DFT results

crystal, symmetry, case, functional, remark, result
HfZrO4, Pc, "vacancy of Hf, polar orthorhombic phase, Hf and Zr in alternate (001) planes, charge -4", r2SCAN, "such values missed their lab check, which had only other elements; the frozen core may make Hf's shifts 10 to 20% too large", average change in hafnium 4f binding energy from its perfect-crystal value for 2 atoms 3.5 Å from the defect center (initial-state approximation) -0.76 eV
m-hafnium oxide, -, "W in an interstitial position (W_i), in the q = +2 charge state", r2SCAN, "such values missed their lab check, which had only other elements; the frozen core may make Hf's shifts 10 to 20% too large", "initial-state ΔBE(Hf 4f) vs. defect-free crystal (single atom at r = 2.5 Å from defect center) -0.28 eV; initial-state Hf 4f BE shift vs. pristine bulk (one atom at 2.8 Å from the defect center, lower-valued of 2 distinct environments there) -0.01 eV; initial-state chemical shift of the hafnium 4f binding energy, referenced to the perfect lattice, for the atom with the higher value of 2 distinct kinds lying 2.8 Å from the centre of the defect 0.32 eV; initial-state Hf 4f BE shift vs. pristine bulk (one atom at 2.9 Å from the defect center, lower-valued of 2 distinct environments there) 0.21 eV; initial-state chemical shift of the hafnium 4f binding energy, referenced to the perfect lattice, for the atom with the higher value of 2 distinct kinds lying 2.9 Å from the centre of the defect 0.29 eV; initial-state ΔBE(Hf 4f) vs. defect-free crystal (single atom at r = 3.3 Å from defect center) 0.39 eV"
zircon-type hafnium silicate, -, "complex of a vacant O site and a vacant O site (Va_O–Va_O), in the q = 0 charge state", r2SCAN, "such values missed their lab check, which had only other elements; the frozen core may make Hf's shifts 10 to 20% too large", initial-state ΔBE(Hf 4f) vs. defect-free crystal (single atom at r = 1.9 Å from defect center) -0.49 eV; average change in hafnium 4f binding energy from its perfect-crystal value for 2 atoms 3.3 Å from the defect center (initial-state approximation) 0.03 eV